Relaxed structures from a DFT study of Au on Ge's site in GeO2 (P42/mnm)

They can include metastable forms and reference structures, such as a clean host or a free molecule. Learned potentials proposed many of the starting structures, and made any amorphous part.

A periodic cell (AuGe47O96, charge -1, net moment 2 μB), relaxed in HSE06:
144
Lattice="0 8.8233 8.6103 8.8233 0 -8.6103 0 8.8233 -8.6103" pbc="T T T"
O 7.455 7.455 -14.337
O 7.975 5.273 -12.917
Ge 6.62 6.62 -12.913
O 5.273 7.975 -12.917
O 7.967 9.679 -12.872
Ge 6.614 11.033 -12.906
Ge 8.816 4.414 -11.483
O 7.469 7.469 -11.468
Ge 4.413 8.816 -11.483
O 5.763 10.174 -11.475
O 7.472 11.883 -11.475
O 3.572 9.68 -10.056
O 5.269 12.378 -10.056
O 7.967 14.075 -10.056
O 7.964 5.265 -10.041
Ge 6.615 6.616 -10.043
O 5.265 7.964 -10.041
O 7.968 9.679 -10.034
Ge 6.612 11.035 -10.043
O 7.482 3.04 -8.61
Ge 4.412 4.412 -8.61
Ge 8.822 4.401 -8.61
O 5.761 5.761 -8.61
O 3.04 7.482 -8.61
O 7.47 7.47 -8.61
Ge 4.401 8.822 -8.61
O 5.762 10.176 -8.61
O 7.47 11.885 -8.61
Ge 6.618 2.205 -7.154
O 5.264 3.559 -7.177
O 3.559 5.265 -7.177
O 7.964 5.265 -7.18
Ge 2.205 6.618 -7.154
Ge 6.615 6.616 -7.178
O 5.265 7.964 -7.18
O 3.572 9.68 -7.165
O 7.968 9.679 -7.186
Ge 6.612 11.035 -7.177
Ge 2.234 11.058 -7.165
O 5.269 12.378 -7.165
O 7.967 14.075 -7.165
Ge 6.589 15.412 -7.165
O 7.911 0.912 -6.976
O 0.912 7.911 -6.976
O 7.469 7.469 -5.752
O 5.719 1.383 -5.714
O 3.06 3.061 -5.74
O 7.44 3.104 -5.714
Ge 4.412 4.412 -5.737
Ge 8.816 4.413 -5.738
O 1.383 5.719 -5.714
O 5.763 5.763 -5.74
O 3.104 7.44 -5.714
Ge 0 8.823 -5.688
Ge 4.413 8.816 -5.738
O 1.369 10.192 -5.727
O 5.763 10.174 -5.745
O 3.069 11.893 -5.732
O 7.472 11.884 -5.745
Ge 4.411 13.235 -5.739
O 5.754 14.577 -5.732
O 5.262 3.561 -4.3
O 3.561 5.262 -4.3
O 7.975 5.273 -4.304
Ge 2.209 6.614 -4.296
Ge 6.62 6.62 -4.308
O 0.856 7.968 -4.262
O 5.273 7.975 -4.304
O 3.55 9.672 -4.307
O 7.967 9.679 -4.349
Ge 2.203 11.026 -4.302
Ge 6.614 11.033 -4.315
O 0.848 12.373 -4.307
O 5.262 12.384 -4.311
O 3.561 14.086 -4.311
O 3.07 3.07 -2.879
Ge 4.412 4.412 -2.871
O 1.351 5.763 -2.865
O 5.754 5.754 -2.879
O 3.06 7.473 -2.865
O 7.455 7.455 -2.884
Ge 4.41 8.831 -2.873
O 1.355 10.178 -2.858
O 5.719 10.206 -2.896
O 3.06 11.884 -2.871
O 7.44 11.927 -2.896
Ge 0.007 13.233 -2.873
Ge 4.412 13.235 -2.874
O 1.383 14.543 -2.896
O 5.763 14.586 -2.871
O 3.104 16.263 -2.896
Ge 0 8.823 -2.847
O 7.911 9.735 -1.635
O 0.912 16.735 -1.635
Ge 6.618 11.028 -1.456
Ge 2.205 15.442 -1.456
Ge 2.234 2.234 -1.445
O 0.856 3.572 -1.445
O 3.555 5.269 -1.445
Ge 2.212 6.612 -1.433
Ge 6.589 6.589 -1.445
O 0.855 7.968 -1.424
O 5.251 7.967 -1.445
O 3.558 9.682 -1.43
Ge 2.208 11.031 -1.433
O 0.859 12.381 -1.43
O 5.264 12.382 -1.433
O 3.559 14.088 -1.433
Au 0 0 0
O 1.461 1.46 0
O 3.104 3.104 0
Ge 4.412 4.412 0
O 5.719 5.719 0
O 1.353 5.762 0
O 7.363 7.363 0
O 3.062 7.47 0
Ge 0 8.823 0
Ge 4.422 8.825 0
O 1.354 10.177 0
O 5.783 10.164 0
O 3.062 11.885 0
Ge 0.001 13.246 0
O 1.341 14.606 0
O 0.856 3.572 1.445
O 3.555 5.269 1.445
Ge 2.212 6.612 1.433
O 0.855 7.968 1.424
O 5.252 7.967 1.445
O 3.558 9.683 1.43
Ge 2.208 11.031 1.433
O 0.859 12.382 1.43
Ge 0 8.823 2.847
O 1.351 5.763 2.865
O 3.06 7.472 2.865
Ge 4.41 8.831 2.873
O 1.355 10.178 2.858
Ge 0.007 13.233 2.873
Ge 2.209 6.614 4.296
O 0.856 7.967 4.262
O 3.55 9.672 4.307
Ge 2.203 11.026 4.302
O 0.848 12.373 4.307
Ge 0 8.823 5.688
O 1.369 10.192 5.727

A periodic cell (AuGe47O96, net moment 1 μB), relaxed in HSE06:
144
Lattice="0 8.8233 8.6103 8.8233 0 -8.6103 0 8.8233 -8.6103" pbc="T T T"
O 7.458 7.465 -14.333
O 7.978 5.278 -12.917
Ge 6.618 6.618 -12.906
O 5.262 7.968 -12.912
O 7.977 9.67 -12.887
Ge 6.622 11.024 -12.914
Ge 8.816 4.413 -11.484
O 7.467 7.47 -11.468
Ge 4.411 8.823 -11.481
O 5.767 10.172 -11.479
O 7.474 11.88 -11.479
O 7.968 5.263 -10.041
Ge 6.615 6.616 -10.042
O 5.257 7.966 -10.042
O 3.56 9.682 -10.05
O 7.969 9.678 -10.036
Ge 6.617 11.03 -10.046
O 5.268 12.379 -10.046
O 7.964 14.087 -10.05
O 7.483 3.038 -8.616
Ge 4.412 4.412 -8.61
O 5.76 5.76 -8.61
O 3.038 7.483 -8.604
O 7.469 7.469 -8.61
Ge 4.405 8.824 -8.609
O 5.759 10.178 -8.613
O 7.469 11.887 -8.613
Ge 8.822 13.242 -8.609
Ge 6.608 2.215 -7.177
O 5.267 3.556 -7.178
O 3.565 5.259 -7.176
O 7.966 5.257 -7.179
Ge 6.616 6.615 -7.179
O 5.263 7.967 -7.18
O 3.555 9.675 -7.168
O 7.966 9.68 -7.188
Ge 2.226 11.046 -7.154
Ge 6.611 11.035 -7.182
O 5.261 12.386 -7.177
O 7.972 14.091 -7.168
Ge 6.6 15.421 -7.154
O 7.967 0.856 -7.07
Ge 2.225 6.598 -7.144
O 0.928 7.895 -6.969
O 7.47 7.467 -5.753
Ge 8.82 8.827 -5.767
O 5.753 10.184 -5.752
O 7.463 11.894 -5.752
O 5.764 1.352 -5.738
O 3.063 3.06 -5.743
O 7.471 3.059 -5.738
Ge 4.417 4.406 -5.734
O 1.391 5.713 -5.708
O 5.763 5.76 -5.743
O 3.11 7.433 -5.708
Ge 0.025 8.798 -5.672
Ge 4.413 8.816 -5.737
O 1.358 10.188 -5.723
O 3.065 11.892 -5.73
Ge 4.404 13.242 -5.741
O 5.754 14.582 -5.731
O 7.957 9.69 -4.358
O 3.561 0.856 -4.309
O 5.274 3.55 -4.306
O 3.571 5.253 -4.295
O 7.968 5.262 -4.309
Ge 2.222 6.601 -4.287
Ge 6.618 6.618 -4.314
O 0.867 7.957 -4.252
O 5.278 7.978 -4.303
O 3.545 9.668 -4.307
Ge 2.205 11.029 -4.296
Ge 6.601 11.045 -4.323
O 0.856 12.384 -4.302
O 5.253 12.394 -4.315
O 3.55 14.097 -4.305
O 3.069 3.065 -2.88
Ge 4.419 4.404 -2.87
O 1.36 5.753 -2.858
O 5.759 5.754 -2.88
O 3.071 7.463 -2.858
O 7.465 7.458 -2.887
Ge 4.411 8.83 -2.874
Ge 8.798 8.849 -2.938
O 1.353 10.179 -2.857
O 5.713 10.214 -2.902
O 3.06 11.886 -2.867
O 7.433 11.933 -2.902
Ge 0 13.236 -2.871
Ge 4.406 13.241 -2.876
O 1.352 14.588 -2.872
O 5.76 14.586 -2.867
O 3.059 16.294 -2.872
Ge 0.004 8.82 -2.843
O 7.895 9.751 -1.641
Ge 2.223 2.226 -1.456
Ge 6.598 6.6 -1.456
Ge 6.598 11.048 -1.466
O 0.856 16.791 -1.54
O 0.851 3.555 -1.443
O 3.563 5.261 -1.434
Ge 2.212 6.611 -1.429
O 0.857 7.966 -1.422
O 5.268 7.972 -1.443
O 3.561 9.679 -1.431
Ge 2.207 11.031 -1.431
O 0.858 12.389 -1.432
O 5.258 12.388 -1.434
O 3.556 14.091 -1.433
Ge 2.215 15.432 -1.434
Au 0 0 0
O 1.402 1.402 0
O 3.068 3.068 0
Ge 0.001 4.405 -0.001
Ge 4.412 4.412 0
O 1.355 5.759 0.002
O 5.756 5.755 0
O 7.422 7.422 0
O 3.064 7.469 0.002
Ge 0 8.823 0
Ge 4.418 8.822 -0.001
O 1.354 10.178 0
O 5.786 10.164 -0.006
O 3.063 11.886 0
O 1.341 14.609 0.006
O 0.859 3.56 1.439
O 3.555 5.268 1.436
Ge 2.207 6.617 1.435
O 0.854 7.969 1.426
O 5.263 7.964 1.439
O 3.566 9.681 1.431
Ge 2.208 11.03 1.431
O 0.856 12.384 1.431
Ge 0 4.411 2.87
O 1.349 5.767 2.869
O 3.057 7.474 2.869
Ge 4.412 8.823 2.87
O 1.356 10.176 2.857
Ge 0.007 13.234 2.874
Ge 2.201 6.622 4.303
O 0.847 7.976 4.277
Ge 2.205 11.028 4.296
O 0.845 12.368 4.307
O 1.365 10.181 5.723

A periodic cell (AuGe47O96, charge +1), relaxed in HSE06:
144
Lattice="0 8.8233 8.6103 8.8233 0 -8.6103 0 8.8233 -8.6103" pbc="T T T"
O 7.471 7.471 -14.347
O 5.264 7.972 -12.918
O 7.966 9.68 -12.909
Ge 8.821 4.409 -11.479
O 7.461 7.472 -11.477
Ge 8.822 8.825 -11.475
Ge 4.444 8.856 -11.485
O 5.769 10.181 -11.479
O 7.466 11.878 -11.479
Ge 8.791 13.202 -11.485
O 7.964 5.261 -10.045
Ge 6.617 6.61 -10.045
O 5.243 7.958 -10.045
O 3.547 9.655 -10.045
O 7.964 9.682 -10.045
Ge 6.617 11.029 -10.045
O 5.27 12.376 -10.045
O 7.991 14.1 -10.045
Ge 8.802 0.021 -8.578
O 7.468 3.057 -8.612
Ge 4.433 4.39 -8.578
Ge 8.821 4.409 -8.612
O 5.757 5.759 -8.607
O 7.461 7.472 -8.613
Ge 8.822 8.825 -8.615
Ge 4.444 8.856 -8.606
O 1.348 10.169 -8.607
O 5.769 10.181 -8.612
O 3.061 11.873 -8.613
O 7.466 11.878 -8.612
Ge 8.791 13.202 -8.606
O 5.773 14.586 -8.613
O 7.478 16.299 -8.607
O 3.071 7.483 -8.524
O 7.963 0.86 -7.159
Ge 6.617 2.206 -7.175
O 5.272 3.551 -7.159
O 3.561 5.262 -7.16
O 7.966 5.262 -7.179
Ge 6.618 6.616 -7.174
O 0.85 7.973 -7.16
O 5.264 7.972 -7.173
O 3.56 9.676 -7.173
O 7.966 9.68 -7.182
Ge 2.204 11.03 -7.174
Ge 6.617 11.029 -7.166
O 5.268 12.378 -7.182
O 7.971 14.086 -7.173
Ge 6.617 15.442 -7.174
Ge 2.206 6.617 -7.099
Ge 4.411 13.235 -5.756
O 5.764 1.352 -5.74
O 3.059 3.06 -5.737
O 7.471 3.059 -5.74
Ge 4.411 4.412 -5.725
Ge 8.818 4.406 -5.747
O 1.349 5.761 -5.709
O 5.763 5.764 -5.737
O 3.062 7.474 -5.709
O 7.471 7.471 -5.744
Ge 0 8.823 -5.724
Ge 4.417 8.829 -5.733
O 1.352 10.175 -5.737
O 5.764 10.176 -5.74
O 3.059 11.883 -5.744
O 7.471 11.882 -5.74
Ge 8.818 13.229 -5.733
O 5.763 14.587 -5.744
O 3.56 0.853 -4.307
Ge 6.617 2.206 -4.315
O 5.268 3.555 -4.299
O 3.559 5.264 -4.293
O 7.971 5.263 -4.307
Ge 2.206 6.617 -4.276
Ge 6.617 6.619 -4.306
O 0.853 7.97 -4.293
O 5.269 7.973 -4.302
O 3.561 9.681 -4.302
O 7.963 9.683 -4.321
Ge 2.207 11.028 -4.306
Ge 6.617 11.029 -4.306
O 0.851 12.382 -4.307
O 5.272 12.375 -4.321
O 3.561 14.085 -4.321
O 7.966 14.085 -4.302
Ge 6.618 15.439 -4.306
O 1.341 14.575 -2.957
O 3.071 16.306 -2.957
O 3.061 3.05 -2.867
Ge 4.413 4.41 -2.865
O 1.35 5.762 -2.86
O 5.773 5.762 -2.867
O 3.062 7.473 -2.86
O 7.478 7.475 -2.874
Ge 4.414 8.826 -2.868
Ge 8.802 8.844 -2.903
O 1.351 10.185 -2.867
O 5.766 10.178 -2.868
O 3.064 11.889 -2.874
O 7.468 11.88 -2.868
Ge 4.433 13.214 -2.902
O 5.757 14.583 -2.874
Ge 2.199 2.206 -1.435
O 0.849 3.553 -1.435
O 3.561 5.262 -1.435
Ge 2.206 6.617 -1.435
Ge 6.617 6.625 -1.435
O 0.851 7.973 -1.435
O 5.271 7.974 -1.435
O 3.562 9.682 -1.435
O 7.979 9.668 -1.435
Ge 2.213 11.029 -1.435
Ge 6.617 11.029 -1.435
O 0.865 12.403 -1.435
O 5.256 12.39 -1.435
O 3.581 14.065 -1.435
Au 2.206 15.441 -1.435
O 0.83 16.816 -1.435
Ge 4.413 4.41 -0.005
O 1.35 5.762 -0.01
O 3.061 7.473 -0.01
Ge 4.414 8.826 -0.002
O 1.351 10.185 -0.003
O 5.766 10.178 -0.002
O 3.064 11.889 0.003
O 1.341 14.576 0.087
O 0.85 3.554 1.431
O 3.559 5.264 1.423
Ge 2.206 6.617 1.406
O 0.853 7.97 1.423
O 5.269 7.973 1.431
O 3.561 9.681 1.431
Ge 2.207 11.028 1.436
O 0.851 12.382 1.437
O 1.349 5.761 2.839
O 3.062 7.474 2.839
Ge 0.001 8.823 2.854
Ge 4.417 8.829 2.863
O 1.352 10.175 2.867
Ge 2.206 6.617 4.229
O 0.85 7.973 4.29
Ge 2.204 11.03 4.304
O 0.85 12.377 4.309
O 1.348 10.169 5.737

A periodic cell (AuGe47O96, charge +1), relaxed in HSE06:
144
Lattice="0 8.8233 8.6103 8.8233 0 -8.6103 0 8.8233 -8.6103" pbc="T T T"
O 7.468 7.467 -14.336
O 7.97 5.266 -12.913
Ge 6.618 6.618 -12.901
O 5.266 7.969 -12.913
O 7.967 9.68 -12.885
O 7.47 7.47 -11.469
Ge 4.412 8.825 -11.482
O 5.76 10.179 -11.478
O 7.468 11.886 -11.478
Ge 8.822 13.234 -11.482
O 3.551 9.681 -10.05
O 7.966 14.095 -10.05
O 7.968 5.256 -10.043
Ge 6.616 6.616 -10.041
O 5.256 7.968 -10.043
O 7.968 9.679 -10.036
Ge 6.616 11.031 -10.044
O 5.262 12.384 -10.043
O 7.483 3.037 -8.611
Ge 4.412 4.411 -8.611
O 5.759 5.759 -8.611
O 3.038 7.482 -8.611
O 7.468 7.468 -8.611
Ge 4.412 8.83 -8.611
O 5.759 10.18 -8.611
O 7.467 11.888 -8.611
Ge 8.816 13.235 -8.611
Ge 6.586 2.238 -7.171
O 5.261 3.563 -7.178
O 3.563 5.26 -7.178
O 7.968 5.256 -7.179
Ge 2.238 6.585 -7.171
Ge 6.616 6.616 -7.181
O 5.256 7.968 -7.179
O 3.552 9.681 -7.173
O 7.968 9.679 -7.186
Ge 6.616 11.031 -7.179
O 5.262 12.384 -7.179
O 7.966 14.095 -7.173
O 7.958 0.865 -7.09
O 0.865 7.958 -7.09
Ge 2.227 11.05 -7.144
Ge 6.597 15.42 -7.144
O 7.47 7.47 -5.754
O 5.765 1.354 -5.739
O 3.063 3.062 -5.747
O 7.469 3.058 -5.739
Ge 4.412 4.411 -5.732
O 1.355 5.765 -5.739
O 5.761 5.761 -5.747
O 3.058 7.468 -5.739
Ge 0 8.823 -5.665
Ge 4.412 8.825 -5.74
O 1.356 10.179 -5.726
O 5.76 10.179 -5.745
O 3.066 11.889 -5.726
O 7.468 11.886 -5.745
Ge 4.412 13.235 -5.741
Ge 8.822 13.234 -5.74
O 5.757 14.58 -5.726
Ge 6.612 2.211 -4.299
O 5.265 3.558 -4.306
O 3.558 5.265 -4.306
O 7.97 5.266 -4.31
Ge 2.212 6.612 -4.299
Ge 6.618 6.618 -4.322
O 0.857 7.966 -4.275
O 5.266 7.969 -4.31
O 3.558 9.677 -4.303
O 7.967 9.68 -4.338
Ge 2.205 11.028 -4.291
Ge 6.612 11.035 -4.313
O 0.854 12.381 -4.303
O 5.265 12.381 -4.306
O 3.558 14.088 -4.306
Ge 2.212 15.435 -4.313
O 3.066 3.066 -2.887
Ge 0.001 4.412 -2.872
Ge 4.412 4.411 -2.872
O 1.356 5.76 -2.867
O 5.757 5.757 -2.887
O 3.063 7.467 -2.867
O 7.468 7.467 -2.887
Ge 4.411 8.822 -2.872
O 1.353 10.176 -2.859
O 5.765 10.178 -2.874
O 3.063 11.886 -2.865
O 7.469 11.882 -2.874
Ge 4.412 13.235 -2.881
O 1.355 14.588 -2.874
O 5.761 14.584 -2.865
O 3.058 16.292 -2.874
Ge 0 8.823 -2.842
Ge 2.227 2.227 -1.468
Ge 6.596 6.596 -1.468
O 7.958 9.688 -1.523
O 0.865 16.781 -1.523
O 0.858 3.551 -1.44
O 3.561 5.262 -1.433
Ge 2.208 6.615 -1.434
O 0.856 7.967 -1.426
O 5.272 7.965 -1.44
O 3.567 9.679 -1.433
Ge 2.207 11.03 -1.431
Ge 6.585 11.061 -1.441
O 0.856 12.391 -1.433
O 5.261 12.386 -1.435
O 3.563 14.083 -1.435
Ge 2.238 15.408 -1.441
Au 0 0 -0.001
O 1.377 1.377 -0.001
O 3.051 3.05 -0.001
Ge 0.007 4.411 -0.001
Ge 4.412 4.412 -0.001
O 1.357 5.759 -0.001
O 5.773 5.773 -0.001
O 7.446 7.446 -0.001
O 3.065 7.467 -0.001
Ge 0 8.823 -0.001
Ge 4.412 8.816 -0.001
O 1.355 10.178 -0.001
O 5.786 10.164 -0.001
O 3.065 11.887 -0.001
O 1.341 14.609 -0.001
O 0.858 3.551 1.438
O 3.561 5.262 1.431
Ge 2.208 6.615 1.432
O 0.856 7.967 1.424
O 5.272 7.965 1.438
O 3.568 9.679 1.431
Ge 2.207 11.03 1.429
O 0.856 12.391 1.431
Ge 0 8.823 2.84
Ge 0.001 4.412 2.87
O 1.356 5.76 2.865
O 3.063 7.467 2.865
Ge 4.411 8.822 2.87
O 1.353 10.176 2.857
O 0.857 7.966 4.273
O 3.558 9.677 4.301
Ge 2.205 11.028 4.289
O 0.854 12.381 4.301
Ge 0 8.823 5.663
O 1.356 10.179 5.724

A periodic cell (AuGe47O96, net moment 1 μB), relaxed in HSE06:
144
Lattice="0 8.8233 8.6103 8.8233 0 -8.6103 0 8.8233 -8.6103" pbc="T T T"
O 7.461 7.46 -14.345
O 7.97 5.266 -12.915
Ge 6.622 6.622 -12.91
O 5.266 7.969 -12.915
O 7.968 9.678 -12.891
O 7.471 7.471 -11.473
Ge 4.416 8.823 -11.483
O 5.768 10.172 -11.483
O 7.474 11.879 -11.483
O 3.574 9.686 -10.055
O 5.269 12.378 -10.061
O 7.96 14.072 -10.055
O 7.964 5.262 -10.043
Ge 6.616 6.616 -10.044
O 5.262 7.964 -10.043
O 7.968 9.678 -10.039
Ge 6.613 11.034 -10.047
O 7.483 3.041 -8.611
Ge 4.412 4.411 -8.611
O 5.76 5.759 -8.611
O 3.041 7.483 -8.611
O 7.469 7.469 -8.611
Ge 4.411 8.831 -8.611
O 5.765 10.177 -8.611
O 7.469 11.882 -8.611
Ge 8.816 13.235 -8.611
Ge 6.601 2.222 -7.17
O 5.263 3.56 -7.178
O 3.56 5.263 -7.178
O 7.964 5.262 -7.18
Ge 2.222 6.601 -7.17
Ge 6.616 6.616 -7.179
O 5.262 7.964 -7.18
O 3.574 9.686 -7.167
O 7.968 9.678 -7.184
Ge 6.613 11.034 -7.176
Ge 2.245 11.068 -7.163
O 5.269 12.378 -7.162
O 7.96 14.072 -7.168
Ge 6.579 15.401 -7.163
O 7.948 0.875 -7.077
O 0.875 7.948 -7.077
O 7.471 7.471 -5.75
O 5.755 1.359 -5.736
O 3.061 3.06 -5.743
O 7.464 3.068 -5.736
Ge 4.412 4.412 -5.736
O 1.36 5.755 -5.736
O 5.763 5.763 -5.743
O 3.069 7.464 -5.736
Ge 0 8.823 -5.685
Ge 4.416 8.822 -5.74
O 1.363 10.186 -5.735
O 5.768 10.172 -5.74
O 3.069 11.892 -5.726
O 7.474 11.879 -5.74
Ge 4.412 13.235 -5.738
O 5.754 14.577 -5.726
Ge 6.614 2.209 -4.303
O 5.265 3.558 -4.309
O 3.558 5.265 -4.309
O 7.97 5.266 -4.308
Ge 2.21 6.614 -4.303
Ge 6.622 6.622 -4.313
O 0.855 7.968 -4.281
O 5.266 7.969 -4.308
O 3.557 9.677 -4.305
O 7.968 9.678 -4.332
Ge 2.202 11.025 -4.3
Ge 6.614 11.033 -4.31
O 0.854 12.38 -4.305
O 5.265 12.381 -4.304
O 3.558 14.088 -4.304
Ge 2.21 15.437 -4.31
O 3.069 3.069 -2.887
Ge -0.001 4.415 -2.872
Ge 4.412 4.411 -2.874
O 1.349 5.767 -2.873
O 5.754 5.754 -2.887
O 3.056 7.474 -2.873
O 7.461 7.461 -2.878
Ge 4.408 8.824 -2.872
O 1.353 10.176 -2.862
O 5.755 10.183 -2.877
O 3.061 11.884 -2.869
O 7.464 11.892 -2.877
Ge 0.001 13.231 -2.872
Ge 4.412 13.235 -2.877
O 1.36 14.578 -2.877
O 5.763 14.586 -2.869
O 3.069 16.287 -2.877
Ge 0 8.823 -2.849
O 3.555 5.269 -1.45
O 7.948 9.698 -1.535
O 0.875 16.771 -1.535
Ge 2.245 2.245 -1.45
O 0.863 3.574 -1.445
Ge 2.211 6.612 -1.437
Ge 6.579 6.578 -1.45
O 0.855 7.968 -1.429
O 5.249 7.96 -1.445
O 3.562 9.682 -1.433
Ge 2.208 11.031 -1.433
Ge 6.601 11.046 -1.443
O 0.859 12.384 -1.433
O 5.263 12.383 -1.434
O 3.56 14.086 -1.434
Ge 2.223 15.424 -1.443
Au 0 0 -0.001
O 1.471 1.471 -0.001
O 3.107 3.107 -0.001
Ge 0.008 4.411 -0.001
Ge 4.412 4.411 -0.001
O 5.717 5.716 -0.001
O 1.354 5.764 -0.001
O 7.352 7.352 -0.001
O 3.059 7.469 -0.001
Ge 0 8.823 -0.001
Ge 4.412 8.815 -0.001
O 1.354 10.177 -0.001
O 5.782 10.163 -0.001
O 3.064 11.887 -0.001
O 1.34 14.605 -0.001
O 0.863 3.574 1.443
O 3.555 5.269 1.448
Ge 2.211 6.612 1.435
O 0.855 7.968 1.426
O 5.249 7.96 1.443
O 3.562 9.682 1.43
Ge 2.208 11.031 1.431
O 0.859 12.384 1.43
Ge 0 8.823 2.847
Ge 0 4.415 2.87
O 1.349 5.767 2.87
O 3.056 7.474 2.87
Ge 4.408 8.824 2.87
O 1.353 10.176 2.86
Ge 0.001 13.231 2.87
O 0.855 7.968 4.279
O 3.557 9.677 4.303
Ge 2.202 11.025 4.298
O 0.854 12.38 4.303
Ge 0 8.823 5.682
O 1.363 10.186 5.733
